amorphous SiO2 with 4.1 OH per 100 Å² of surface, reaction O-H* + Mo(MeCp)(CO)2(NO) → O-Mo(CO)2(NO)* + MeCpH (Mo(MeCp)(CO)2(NO) = dicarbonyl(methylcyclopentadienyl)(nitrosyl)molybdenum), cell footprint 1.45 nm², gas pressure set to 10 Pa | transition-state theory on rev-vdW-DF2//r²SCAN+rVV10 (remark: not checked against measurements; one patch of a glass that a learned potential made; the slab has a lower form) | Arrhenius desorption energy E_des of the gaseous product, T = 250 °C 0.78 eV | log10 of the first-order rate constant for desorption of the gaseous product in s⁻¹ at 250 °C 10.1